When cubic MoAu2 in Fd-3m, #227 is calculated with GGA-PBEsol (remark: without LO-TO splitting), the maximum zone-center phonon frequency (no LO-TO splitting) is 296 cm⁻¹.

When triclinic BaAu2SiTe3Se in P1, #1 is calculated with r²SCAN (remark: without LO-TO splitting), the maximum zone-center phonon frequency (no LO-TO splitting) is 384 cm⁻¹.

We ran r²SCAN on monoclinic Co2SbAsS2 in P2_1, #4 (+2% uniaxial strain parallel to [001]) (remark: without LO-TO splitting) and found that its maximum zone-center phonon frequency (no LO-TO splitting) is 387 cm⁻¹.

We ran r²SCAN on BaO3 in Aea2 (at 10 GPa) (remark: without LO-TO splitting) and found that its maximum zone-center phonon frequency (no LO-TO splitting) is 958 cm⁻¹.